First-principles data

TiNi2Al2 (R3m)
functional: MACE-MPA-0 (machine-learned potential)
elastic modulus C$_{44}$: 34.29 GPa
highest zone-center phonon frequency of the computed cell: 302.9 cm^-1
Poisson's ratio ν$_{H}$ in the Hill approximation: 0.390
speed of sound (longitudinal, polycrystalline): 5.350 km/s
transverse wave speed c$_{T}$ in a polycrystalline solid: 2.269 km/s
elastic-constant Debye temperature T$_{D}$: 321.8 K

ordered CdSe$_{0.5}$S$_{0.5}$ (P3m1, no. 156), superlattice, 1/1 stacking
functional: PET-OMAD-S (machine-learned potential)
Voigt–Reuss–Hill shear modulus: 15.36 GPa
VRH Young's modulus: 42.14 GPa
Poisson's ratio ν$_{H}$ in the Hill approximation: 0.372
speed of sound (longitudinal, polycrystalline): 3.777 km/s
transverse wave speed c$_{T}$ in a polycrystalline solid: 1.705 km/s
elastic-constant Debye temperature T$_{D}$: 192.3 K

ScAgCuGa (F$\bar{4}$3m, no. 216)
functional: DFT (LDA)
formation energy from the elements: -0.37 eV atom⁻¹

Zr$_{6}$CN (P312, no. 149)
functional: MS-B86bl
calculated band-gap energy: 0.00 eV

TaNbCo6 (P4/mmm), 2 + 2 superlattice
functional: DFT-PBEsol
volume: 11.5 Å³ per atom

Ti$_{2}$Tc$_{2}$NiPdAl$_{2}$ (P$\bar{4}$m2, no. 115), superlattice, 1/1 stacking
functional: mBEEF
remark: doubtful: the average over energy may be far from the value at the Fermi level itself, and can even change the other way
electronic density of states near the Fermi level (within about 0.4 eV): 0.254 states/eV per atom

AlGaSe$_{3}$ (Pmm2, no. 25), superlattice, 1/1 stacking
functional: r2SCAN+D4
directionally averaged hole effective mass (harmonic mean): 0.801 m_e

MgMnMo$_{2}$O$_{8}$ (P2, no. 3), superlattice, 1/1 stacking
functional: LDA+U
magnetic moment: 0.42 μB/atom

KGaS$_{2}$ (C2, no. 5)
functional: PET-OMat-S (machine-learned potential)
formation energy from the elements: -1.01 eV atom⁻¹

CuAl$_{4}$ (C2/m, no. 12)
functional: DFT-PBEsol
formation energy from the elements: -0.05 eV atom⁻¹

Y$_{4}$AgAuMg$_{2}$ (P4/mmm, no. 123), superlattice, 1/1 stacking
functional: MS-PBEl
electronic density of states near the Fermi level (within about 0.4 eV): 0.862 states/eV per atom

ScAgCuIn (F-43m)
functional: DFT-HSE06
calculated band-gap energy: 0.00 eV

Ta$_{5}$VPd$_{2}$ (P$\bar{4}$m2, no. 115)
functional: DFT-PBEsol
calculated band-gap energy: 0.00 eV

B1 InSe
functional: HSE12s
electronic density of states near the Fermi level (within about 0.4 eV): 0.406 states/eV per atom

Fe6SiGe (Pm-3), 1 + 1 superlattice
functional: DFT (LDA)
bulk modulus: 216 GPa

AgGa$_{3}$AsPSe$_{2}$ (Pm, no. 6), superlattice, 2/2 stacking
functional: PET-MAD-S 1.6 (machine-learned potential)
bulk modulus: 61 GPa

RuO2 (P42/mnm)
functional: PET-OMat-S (machine-learned potential)
Voigt–Reuss–Hill shear modulus: 108.3 GPa
VRH Young's modulus: 285.1 GPa
elastic modulus C$_{11}$: 304.8 GPa
elastic modulus C$_{12}$: 226.4 GPa
elastic modulus C$_{13}$: 189.4 GPa
elastic modulus C$_{33}$: 552.5 GPa

Mn2FeIr2CoAl2 (P-4m2)
functional: DFT-r2SCAN
remark: doubtful: the cell's symmetry or starting geometry may have kept it from a lower structure
avg. NN distance r$_{NN}$: 2.569 Å
lattice parameter a: 4.260 Å
lattice constant c: 5.802 Å

BSe, atomically thin sheet, bilayer, parallel stacking, Se over Se
functional: DFT (LDA)
adhesion energy between the two layers: 0.058 J/m2

MnCu$_{4}$ZnInGa (P4/mmm, no. 123), superlattice, 1/1 stacking
functional: MACE-MPA-0 (machine-learned potential)
remark: doubtful: it relaxed to a cell whose proportions differ from the given one's by over 8%
bulk modulus: 108 GPa

CaIrPtSiGe (Pmm2), 1 + 1 superlattice
functional: HSE12s
electronic density of states near the Fermi level (within about 0.4 eV): 0.287 states/eV per atom

Pd4NiCu3 (P4/mmm)
functional: DFT (LDA)
magnetic moment: 0.16 μB/atom

BaAu2Ga2 (P4/nmm)
functional: DFT-HSE06
remark: doubtful: it includes the strain energy of another functional's geometry
formation energy from the elements: -0.58 eV atom⁻¹

CuNiO$_{2}$ (P$\bar{4}$m2, no. 115), superlattice, 2/2 stacking
functional: PBEsol+DMFT
calculated band-gap energy: 1.66 eV
measured: CuNiO2 (phase not stated): band gap = 2.4 eV (sol-gel film on p-Si)

NiPdSi (P4/nmm, no. 129)
functional: N12-SX
electronic density of states near the Fermi level (within about 0.4 eV): 0.110 states/eV per atom

Ir$_{2}$Pb$_{3}$ (P$\bar{3}$m1, no. 164)
functional: LAK
electronic density of states near the Fermi level (within about 0.4 eV): 0.443 states/eV per atom

Mg$_{2}$TiVIr$_{2}$Zn$_{2}$ (Pmn2$_{1}$, no. 31), superlattice, 2/2 stacking
functional: DFT (LDA)
formation energy from the elements: -0.35 eV atom⁻¹

ordered CuIn$_{0.5}$Al$_{0.5}$STe$_{0.5}$Se$_{0.5}$ (P1, no. 1), superlattice, 2/2 stacking
functional: DFT-r2SCAN
conduction-band effective mass: 0.15 m_e

Li2Se2AsPS2 (Pm), 3 + 3 superlattice
functional: PET-MAD-S 1.6 (machine-learned potential)
volume: 20.3 Å³ per atom

AgNiIn2 (P-6m2)
functional: MACE-MPA-0 (machine-learned potential)
bulk modulus: 66 GPa

ordered RbAlAs$_{0.5}$P$_{0.5}$ (P2/c, no. 13), superlattice, 2/2 stacking
functional: DFT-PBEsol
formation energy from the elements: -0.44 eV atom⁻¹

SmScP$_{2}$ (R$\bar{3}$m, no. 166)
functional: PET-OMat-S (machine-learned potential)
volume: 21.6 Å³ per atom